{"formula": "monoclinic HfO2", "case": "rhodium interstitial (Rh_i), net spin 1 μB at charge 0 and 0 μB at charge -1", "xc": "DD-r2SCAN", "remark": "one charge is never the lowest (negative U); a lower electronic state was found; such values missed their lab check", "vertical absorption energy for exciting an electron from the defect at charge -1 to the conduction band [eV]": 3.22}
{"formula": "amorphous Ta2O5 with 4.7 OH per nm², carrying the product of MoCl5 → MoCl4* + Cl* (with one of the surface's O pulled off it and onto the Mo in the product's settled form)", "case": "H2 adsorbed, 1.27 nm² cell", "xc": "transition-state theory on r2SCAN+rVV10", "remark": "not checked against measurements; one patch of a glass that a learned potential made; the precursor's own reaction is doubtful; the reference surface relaxed to a lower form; the slab has a lower form", "Arrhenius E_des for intact molecular desorption at 250 °C [eV]": 0.01, "log10 of the pre-exponential factor for molecular desorption in s⁻¹ at 250 °C": 12.6, "log10 k_des (k_des in s⁻¹) for desorption of the intact molecule at 150 °C": 12.5, "log10 k_des (k_des in s⁻¹) for desorption of the intact molecule at 250 °C": 12.5, "log10 k_des (k_des in s⁻¹) for desorption of the intact molecule at 350 °C": 12.5, "log10 k_des (k_des in s⁻¹) for desorption of the intact molecule at 450 °C": 12.5}
{"formula": "amorphous indium zinc oxide (1:2 In:Zn) with one O replaced by F", "case": "at an O site originally bonded to In at 2.11 Å, In at 2.13 Å, In at 2.26 Å, In at 2.32 Å", "xc": "HSE06 hybrid DFT", "remark": "a learned potential made the glass; not checked against measurements; one site in one model; the ion has left its site, so it's more like an interstitial near a neutral vacancy; includes a lasting rearrangement of the glass", "(1+/1−) level's depth below the conduction band minimum [eV]": -0.71}
{"formula": "reaction of adsorbed N,N'-dimethylacetamidinate with adsorbed CH3OH to give adsorbed N,N'-dimethylacetamidine and adsorbed CH3O on Rh(111)", "case": "HMe-amd: N,N'-dimethylacetamidine, Me-amd: N,N'-dimethylacetamidinate", "xc": "RPBE//rev-vdW-DF2", "remark": "not checked against measurements", "surface reaction energy ΔE, each adsorbate in its own cell [eV]": 0.40}